compound  space group  functional  3d-projected local density of states at the Fermi level per eV per iron atom  3d-projected local density of states at the Fermi level per eV per cobalt atom  3p-projected local density of states at the Fermi level per eV per silicon atom
FeCoSi  P-62m  r2SCAN  0.49  0.37  0.11